First-principles data

| Crystal | System | Functional | Remark | Result |
|---|---|---|---|---|
| MoCl₂* dissociation to MoCl* and Cl* on the Mo/N termination of β-Mo₂N(001) | - | harmonic transition-state theory on optB88-vdW//rev-vdW-DF2 | the same calculation in rev-vdW-DF2 missed its lab check on barriers | 200 °C forward rate constant, log10(k/s⁻¹) 6.0; 300 °C forward rate constant, log10(k/s⁻¹) 7.2; 400 °C forward rate constant, log10(k/s⁻¹) 8.1; log10 of the reverse reaction rate per site in s⁻¹ at unit coverages and 300 °C 9.1 |
| the reaction Al(CH3)F2* → AlF2* + CH3* on W(110) | - | harmonic transition-state theory on RPBE//rev-vdW-DF2 | no saddle, as the path falls straight to the products | 200 °C forward rate constant, log10(k/s⁻¹) 11.4; 300 °C forward rate constant, log10(k/s⁻¹) 11.5; 400 °C forward rate constant, log10(k/s⁻¹) 11.6; log10 of the reverse reaction rate per site in s⁻¹ at unit coverages and 300 °C 9.5; log10 of the reactive sticking coefficient at 300 °C 0.0 |
| decomposition of the BO adsorbate to B and O adatoms on iridium (211) | - | harmonic transition-state theory on r2SCAN+rVV10//rev-vdW-DF2 | the same calculation in rev-vdW-DF2 missed its lab check on barriers; the barrier may be too low, as DFT didn't follow the whole path | 200 °C forward rate constant, log10(k/s⁻¹) -3.7; 300 °C forward rate constant, log10(k/s⁻¹) -0.8; 400 °C forward rate constant, log10(k/s⁻¹) 1.1; log10 of the reverse reaction rate per site in s⁻¹ at unit coverages and 300 °C 0.3 |
| the reaction SiHI2* → SiI2* + H* on Si-terminated tetragonal MoSi2(112) | - | harmonic transition-state theory on RPBE//rev-vdW-DF2 | - | 200 °C forward rate constant, log10(k/s⁻¹) 7.1; 300 °C forward rate constant, log10(k/s⁻¹) 8.0; 400 °C forward rate constant, log10(k/s⁻¹) 8.7 |
| the reaction NH* → H* + N* on Ni/Si-terminated NiSi(010) (axes b < a < c) | - | harmonic transition-state theory on optB88-vdW//rev-vdW-DF2 | the same calculation in rev-vdW-DF2 missed its lab check on barriers | 200 °C forward rate constant, log10(k/s⁻¹) -0.1; 300 °C forward rate constant, log10(k/s⁻¹) 2.3; 400 °C forward rate constant, log10(k/s⁻¹) 3.9; log10 of the reverse reaction rate per site in s⁻¹ at unit coverages and 300 °C 2.5 |
| the reaction CH3CN* → CH2CN* + H* on Co/Si-terminated CoSi(100) | - | harmonic transition-state theory on optB88-vdW//rev-vdW-DF2 | the same calculation in rev-vdW-DF2 missed its lab check on barriers | 200 °C forward rate constant, log10(k/s⁻¹) 2.3; 300 °C forward rate constant, log10(k/s⁻¹) 4.1; 400 °C forward rate constant, log10(k/s⁻¹) 5.4; log10 of the reverse reaction rate per site in s⁻¹ at unit coverages and 300 °C 7.8; log10 of the reactive sticking coefficient at 300 °C -1.7 |
| transfer of the cyclo[CCHCHCHCH] ligand from adsorbed Rh(cyclo[CCHCHCHCH])(C₂H₄)₂ to the Al/Rh-terminated RhAl(110) surface to leave adsorbed Rh(C₂H₄)₂ | - | harmonic transition-state theory on r2SCAN+rVV10//rev-vdW-DF2 | the same calculation in rev-vdW-DF2 missed its lab check on barriers | 200 °C forward rate constant, log10(k/s⁻¹) 6.3; 300 °C forward rate constant, log10(k/s⁻¹) 7.5; 400 °C forward rate constant, log10(k/s⁻¹) 8.4; log10 of the reverse reaction rate per site in s⁻¹ at unit coverages and 300 °C 8.0 |
| Si₂H₆* → SiH₃SiH₂* + H* on Si-terminated TiSi(210) (b < c < a) | - | harmonic transition-state theory on rev-vdW-DF2 | this method missed its lab check on barriers; an adsorbate has partly split; the barrier may be far too high, as the path may not begin at the reactant's lowest pose | 200 °C forward rate constant, log10(k/s⁻¹) 9.0; 300 °C forward rate constant, log10(k/s⁻¹) 9.9; 400 °C forward rate constant, log10(k/s⁻¹) 10.5 |
| cleavage of chlorine from surface-bound SiCl₃CH₂CHCH₂, with SiCl₂CH₂CHCH₂ and Cl both staying adsorbed, on NiSi₂(111) terminated by silicon | - | harmonic transition-state theory on optB88-vdW//rev-vdW-DF2 | the same calculation in rev-vdW-DF2 missed its lab check on barriers | 200 °C forward rate constant, log10(k/s⁻¹) 1.8; 300 °C forward rate constant, log10(k/s⁻¹) 3.6; 400 °C forward rate constant, log10(k/s⁻¹) 4.9; log10 of the reverse reaction rate per site in s⁻¹ at unit coverages and 300 °C -3.8; log10 of the reactive sticking coefficient at 300 °C -5.0 |
| RhCl(CO)₂* → RhCl(CO)* + CO* on Rh(211) | - | harmonic transition-state theory on RPBE//rev-vdW-DF2 | it probably has a faster way to split | 200 °C forward rate constant, log10(k/s⁻¹) 12.5; 300 °C forward rate constant, log10(k/s⁻¹) 12.5; 400 °C forward rate constant, log10(k/s⁻¹) 12.5; log10 of the reverse reaction rate per site in s⁻¹ at unit coverages and 300 °C 7.6; log10 of the reactive sticking coefficient at 300 °C 0.0 |
| the reaction TiBr4* + SiCl3* → TiBr3* + SiBrCl3* on Si-terminated C49-TiSi2(021) (axes a < c < b) | - | harmonic transition-state theory on optB88-vdW//rev-vdW-DF2 | the same calculation in rev-vdW-DF2 missed its lab check on barriers; the path may rise further; only an estimate, as no saddle converged; further bonds break past the saddle | log10 k_fwd (s⁻¹ per site, unit coverages) at 200 °C 12.8; log10 k_fwd (s⁻¹ per site, unit coverages) at 300 °C 12.7; log10 k_fwd (s⁻¹ per site, unit coverages) at 400 °C 12.6 |
| CF₃CHCHC(CF₃)O(ads) → CF₃CCHC(CF₃)O(ads) + H(ads) on Al-terminated θ-phase CuAl₂(001) | - | harmonic transition-state theory on optB88-vdW//rev-vdW-DF2 | the same calculation in rev-vdW-DF2 missed its lab check on barriers | 200 °C forward rate constant, log10(k/s⁻¹) -0.5; 300 °C forward rate constant, log10(k/s⁻¹) 2.0; 400 °C forward rate constant, log10(k/s⁻¹) 3.8; log10 of the reactive sticking coefficient at 300 °C 0.0 |
| reaction MoO(Cp)* → Mo(Cp)* + O* on Mo(321) | - | harmonic transition-state theory on RPBE//rev-vdW-DF2 | - | 200 °C forward rate constant, log10(k/s⁻¹) 7.2; 300 °C forward rate constant, log10(k/s⁻¹) 8.2; 400 °C forward rate constant, log10(k/s⁻¹) 8.9; log10 of the reverse reaction rate per site in s⁻¹ at unit coverages and 300 °C 9.7 |
| reaction Ru(PhEt)(chd)* + O* → Ru(chd)* + cyclo[C(CH2CH3)(O)CHCHCHCHCH]* on Ru(0001) | PhEt: ethylbenzene, chd: 1,3-cyclohexadiene | harmonic transition-state theory on rev-vdW-DF2 | this method missed its lab check on barriers; the path may rise further; only an estimate, as no saddle converged | log10 k_fwd (s⁻¹ per site, unit coverages) at 200 °C -9.2; log10 k_fwd (s⁻¹ per site, unit coverages) at 300 °C -5.2; log10 k_fwd (s⁻¹ per site, unit coverages) at 400 °C -2.4; log10 of the reverse reaction rate per site in s⁻¹ at unit coverages and 300 °C -14.2 |
| cleavage of bromine from surface-bound SiBrI, with SiI and Br both staying adsorbed, on Mo₃Si(110) terminated by silicon | - | harmonic transition-state theory on RPBE//rev-vdW-DF2 | - | 200 °C forward rate constant, log10(k/s⁻¹) 9.1; 300 °C forward rate constant, log10(k/s⁻¹) 9.7; 400 °C forward rate constant, log10(k/s⁻¹) 10.2; log10 of the reverse reaction rate per site in s⁻¹ at unit coverages and 300 °C 9.0 |
| surface reaction C₂H₆_ads → C₂H₅_ads + H_ads on TiN(100), N/Ti termination | - | harmonic transition-state theory on RPBE//rev-vdW-DF2 | the reactant is unbound in this method, so this means little | 200 °C forward rate constant, log10(k/s⁻¹) -5.6; 300 °C forward rate constant, log10(k/s⁻¹) -2.7; 400 °C forward rate constant, log10(k/s⁻¹) -0.6 |
| the reaction TaI2* + H* → TaI* + HI* on Al-terminated Al3Ta(110) | - | harmonic transition-state theory on optB88-vdW//rev-vdW-DF2 | the same calculation in rev-vdW-DF2 missed its lab check on barriers; no saddle, and the path may rise further | log10 k_fwd (s⁻¹ per site, unit coverages) at 200 °C -8.2; log10 k_fwd (s⁻¹ per site, unit coverages) at 300 °C -4.5; log10 k_fwd (s⁻¹ per site, unit coverages) at 400 °C -1.8; log10 of the reverse reaction rate per site in s⁻¹ at unit coverages and 300 °C 11.7 |
| Al(C₂H₅)* → Al* + C₂H₅* on the Al/Sc-terminated Al₃Sc(111) surface | - | harmonic transition-state theory on rev-vdW-DF2 | this method missed its lab check on barriers | 200 °C forward rate constant, log10(k/s⁻¹) 1.5; 300 °C forward rate constant, log10(k/s⁻¹) 3.5; 400 °C forward rate constant, log10(k/s⁻¹) 4.9; log10 of the reverse reaction rate per site in s⁻¹ at unit coverages and 300 °C 6.1 |
| cleavage of hydrogen from surface-bound CHNH, with HCN and H both staying adsorbed, on CoSi₂(111) terminated by silicon | - | harmonic transition-state theory on rev-vdW-DF2 | this method missed its lab check on barriers | 200 °C forward rate constant, log10(k/s⁻¹) 0.2; 300 °C forward rate constant, log10(k/s⁻¹) 2.5; 400 °C forward rate constant, log10(k/s⁻¹) 4.1; log10 of the reverse reaction rate per site in s⁻¹ at unit coverages and 300 °C 3.1 |
| dissociation of adsorbed Ti(CH₂)Cl₃ into adsorbed TiCl₃ and CH₂ on the Al-terminated Al₃Ti(110) surface | - | harmonic transition-state theory on optB88-vdW//rev-vdW-DF2 | the same calculation in rev-vdW-DF2 missed its lab check on barriers | 200 °C forward rate constant, log10(k/s⁻¹) 6.4; 300 °C forward rate constant, log10(k/s⁻¹) 7.7; 400 °C forward rate constant, log10(k/s⁻¹) 8.5; log10 of the reverse reaction rate per site in s⁻¹ at unit coverages and 300 °C 7.4 |
| the reaction C2H5* → CH3* + CH2* on Si-terminated NbSi2(10-12) | - | harmonic transition-state theory on rev-vdW-DF2 | this method missed its lab check on barriers; the surface itself rearranges | 200 °C forward rate constant, log10(k/s⁻¹) -6.2; 300 °C forward rate constant, log10(k/s⁻¹) -2.8; 400 °C forward rate constant, log10(k/s⁻¹) -0.4; log10 of the reverse reaction rate per site in s⁻¹ at unit coverages and 300 °C -4.7 |
| the reaction CH3N(C)CH2CCH2* + O* → CH3N(C)CH2CCH* + OH* on Ni(111) | - | harmonic transition-state theory on rev-vdW-DF2 | this method missed its lab check on barriers | log10 k_fwd (s⁻¹ per site, unit coverages) at 200 °C 4.7; log10 k_fwd (s⁻¹ per site, unit coverages) at 300 °C 6.2; log10 k_fwd (s⁻¹ per site, unit coverages) at 400 °C 7.3; log10 of the reverse reaction rate per site in s⁻¹ at unit coverages and 300 °C 1.3 |
| the reaction CH3NCCH* → CH3N* + CHC* on Al-terminated RuAl(100) | - | harmonic transition-state theory on optB88-vdW//rev-vdW-DF2 | the same calculation in rev-vdW-DF2 missed its lab check on barriers | 200 °C forward rate constant, log10(k/s⁻¹) 1.7; 300 °C forward rate constant, log10(k/s⁻¹) 3.7; 400 °C forward rate constant, log10(k/s⁻¹) 5.2; log10 of the reverse reaction rate per site in s⁻¹ at unit coverages and 300 °C 7.4 |
| decomposition of the BCl adsorbate to B and Cl adatoms on copper (111) | - | harmonic transition-state theory on rev-vdW-DF2 | this method missed its lab check on barriers | 200 °C forward rate constant, log10(k/s⁻¹) -4.2; 300 °C forward rate constant, log10(k/s⁻¹) -1.3; 400 °C forward rate constant, log10(k/s⁻¹) 0.8; log10 of the reverse reaction rate per site in s⁻¹ at unit coverages and 300 °C 8.1 |
| SiHCH₃(ads) → CH₃(ads) + SiH(ads) on Si-terminated t-WSi₂(112) | - | harmonic transition-state theory on r2SCAN+rVV10//rev-vdW-DF2 | the same calculation in rev-vdW-DF2 missed its lab check on barriers; the surface itself rearranges | 200 °C forward rate constant, log10(k/s⁻¹) 1.9; 300 °C forward rate constant, log10(k/s⁻¹) 3.7; 400 °C forward rate constant, log10(k/s⁻¹) 5.0; log10 of the reverse reaction rate per site in s⁻¹ at unit coverages and 300 °C 1.0 |
| CHC* → CH* + C* on Ru/Si-terminated RuSi(110) (CsCl structure) | - | harmonic transition-state theory on RPBE//rev-vdW-DF2 | a much lower path may exist | 200 °C forward rate constant, log10(k/s⁻¹) -5.6; 300 °C forward rate constant, log10(k/s⁻¹) -2.5; 400 °C forward rate constant, log10(k/s⁻¹) -0.2; log10 of the reverse reaction rate per site in s⁻¹ at unit coverages and 300 °C 4.8 |
| Si₂H₆* → SiH₃SiH₂* + H* step on the Si-terminated PtSi(011) slab (axes b < a < c) | - | harmonic transition-state theory on rev-vdW-DF2 | this method missed its lab check on barriers | 200 °C forward rate constant, log10(k/s⁻¹) 9.8; 300 °C forward rate constant, log10(k/s⁻¹) 10.1; 400 °C forward rate constant, log10(k/s⁻¹) 10.4; log10 of the reverse reaction rate per site in s⁻¹ at unit coverages and 300 °C -0.9; log10 of the reactive sticking coefficient at 300 °C -2.0 |
| the reaction CHCHC* → CHC* + CH* on Co(0001) | - | harmonic transition-state theory on RPBE//rev-vdW-DF2 | the barrier may be too low, as DFT didn't follow the whole path | 200 °C forward rate constant, log10(k/s⁻¹) 4.1; 300 °C forward rate constant, log10(k/s⁻¹) 5.7; 400 °C forward rate constant, log10(k/s⁻¹) 6.8; log10 of the reverse reaction rate per site in s⁻¹ at unit coverages and 300 °C 4.7 |
| AlH(CH₂CHCH₂)* → AlH* + CH₂CHCH₂* on Al/Ni-terminated NiAl(110) | - | harmonic transition-state theory on rev-vdW-DF2 | this method missed its lab check on barriers | 200 °C forward rate constant, log10(k/s⁻¹) 5.0; 300 °C forward rate constant, log10(k/s⁻¹) 6.1; 400 °C forward rate constant, log10(k/s⁻¹) 7.0; log10 of the reverse reaction rate per site in s⁻¹ at unit coverages and 300 °C 9.6 |